Computed values

AgBi<sub>6</sub>In<sub>12</sub> [R-3]
functional: DFT (PBEsol)
formation energy from the elements: 0.06 eV per atom

MoBiO4 [Pnc2]
functional: optB86b-vdW
density of states N(E) averaged over approximately E<sub>F</sub> ± 0.4 eV: 0.330 states/eV per atom
DOS spin polarization near E<sub>F</sub>: 40.96 %
largest single-site spin moment (m<sub>max</sub>): 0.747 μB

Al<sub>2</sub>Cu<sub>2</sub>Zn (100) surface [Pmmn], 6.1 Å slab
functional: SevenNet-l3i5 (machine-learned potential)
surface formation energy: 1.16 J/m2

AtFRa [P4/nmm], substitutional oxygen on the fluorine site, 1 of 8 replaced
functional: r2SCAN+D4
total spin magnetic moment of the cell: 1 μB
largest single-site spin moment (m<sub>max</sub>): 0.758 μB

Ba2Ag2Al2Ga3Sn [C2]
functional: DFT (PBEsol)
cell volume per atom: 23.2 Å³ per atom

F<sub>6</sub>OsZn [P3]
functional: SevenNet-0 (machine-learned potential)
formation energy from the elements: -1.81 eV per atom

rock-salt SbU, neutral uranium-on-antimony antisite defect, antimony-rich, 32 atoms/cell
functional: DFT (PBEsol)
formation energy: 0.38 eV

SbAs5S3Se6 [Cm]
functional: HSE06+D3(BJ)
remark: doubtful: it includes the strain energy of another functional's geometry
ΔH<sub>mix</sub> relative to Sb<sub>2</sub>SSe<sub>2</sub> (R-3m) and As<sub>2</sub>SSe<sub>2</sub> (R-3m): 5.037 meV/atom

NbPt<sub>2</sub>ScSn<sub>2</sub> [Pmn2<sub>1</sub>], neutral tin-on-platinum antisite defect (next to 1 Nb, 3 Sc and 4 Sn), 24 atoms/cell
functional: hybrid DFT (HSE06)
remark: doubtful
calculated largest spacing between adjacent energy levels near the Fermi level: 0.215 eV

InMg<sub>3</sub>Zn<sub>2</sub> (110) surface [P4/mmm], 9.2 Å slab
functional: r2SCAN+SOC
work function φ: 3.79 eV

Pd<sub>3</sub>Sn (100) surface [I4/mmm], 8.1 Å slab
functional: r2SCAN+SOC
density of states N(E) averaged over approximately E<sub>F</sub> ± 0.2 eV: 0.453 states/eV per atom

Sc<sub>5</sub>Sn<sub>3</sub> [P6<sub>3</sub>/mcm], neutral scandium vacancy (15-fold site), 32 atoms/cell
functional: OFR2
density of states N(E) averaged over approximately E<sub>F</sub> ± 0.4 eV: 0.790 states/eV per atom

CSi<sub>5</sub>Sn<sub>2</sub> [Pm]
functional: N12
cell volume per atom: 19.8 Å³ per atom

MgPbSSe [P-6m2], neutral S-on-Se antisite, 32-atom cell, from the pure elements
functional: PET-OMat-S (machine-learned potential)
remark: doubtful: it includes the strain energy of another functional's geometry
formation energy: -0.21 eV

BiSn<sub>2</sub>Zn (11-20) surface [R3m], 4.4 Å slab
functional: TASK
remark: doubtful
work function φ: 4.04 eV

NaAg2Cl3 [I4/mmm], (100) surface, 7.8 Å film
functional: DFT (r2SCAN)
ionization potential (IP): 5.65 eV

Ca<sub>3</sub>HfN<sub>6</sub>Sn<sub>2</sub> [C2/m]
functional: DFT (r2SCAN)
formation energy from the elements: -1.00 eV per atom

Ba2VS4 [I4/mmm], (001) surface, 15.6 Å film
functional: hybrid DFT (HSE06)
remark: doubtful: the cells may be in different spin or electronic states, so their differences needn't come from the stated change
density of states N(E) averaged over approximately E<sub>F</sub> ± 0.2 eV: 0.089 states/eV per atom
DOS spin polarization near E<sub>F</sub>: 68.85 %
largest single-site spin moment (m<sub>max</sub>): 1.098 μB

CrAsSe [Pca21]
functional: hybrid DFT (HSE06)
calculated largest spacing between adjacent energy levels near the Fermi level: 1.476 eV
calculated HOMO-LUMO gap: 1.476 eV
largest single-site spin moment (m<sub>max</sub>): 3.202 μB

Cd<sub>3</sub>Mg<sub>2</sub>S<sub>2</sub>Se<sub>3</sub> (010) surface [Cm], 8.4 Å slab
functional: hybrid DFT (HSE06)
mean nearest-neighbour (NN) spacing: 2.489 angstrom
film thickness measured between the outermost atomic centers: 6.980 angstrom
shortest interatomic contact: 2.369 angstrom

B<sub>2</sub>CLa [R-3m]
functional: PBEsol+SOC
density of states N(E) averaged over approximately E<sub>F</sub> ± 0.4 eV: 0.301 states/eV per atom

AgAl<sub>2</sub>PtTi<sub>2</sub> [P-6m2]
functional: optB88-vdW
remark: doubtful: it includes the strain energy of another functional's geometry
formation energy from the elements: -0.54 eV per atom

Cd<sub>4</sub>HgSeTe<sub>4</sub> (010) surface [Imm2], 11.4 Å slab
functional: TASK
electron affinity: 3.91 eV

ordered Ga<sub>0.75</sub>Al<sub>0.25</sub>N (11-20) surface [R3m], 4.7 Å slab
functional: DFT (PBEsol)
ionization potential (IP): 5.52 eV